Computed values

amorphous phase of In-Ga-Zn-O with 3:1:1 cation stoichiometry, In atom (with a share of the trapped electrons; neighbours O at 2.06, 2.20, 2.27 and 2.40 Å; nearest metal Zn at 2.57 Å; 1.93 Å from the defect) at an O vacancy (charge 0; the missing O was bonded to 2 In and 2 Zn; nearest metals Zn at 1.5 Å, In at 1.9 Å, In at 2.3 Å, Zn at 2.3 Å and Zn at 3.5 Å) by DFT-r2SCAN (remark: not checked against measurements; a learned potential made the glass; it may ionize in a larger cell; with the core hole its sign may differ) → ΔEB(In 1s, initial state) with respect to the pristine-film In average 0.20 eV, initial-state indium 1s core-electron binding energy minus that of the same atom without the defect 0.05 eV